Within ωB97X-D3(BJ), gaseous Rh(iPr-amd)(C2H4) (name: (N,N'-diisopropylacetamidinato)(ethylene)rhodium) is found to have a Hirshfeld charge on Rh of 0.27 e, a q_Hirshfeld(N,N'-diisopropylacetamidinato) of -0.10 e and a Hirshfeld group charge of the ethene (C2H4) moiety of -0.17 e.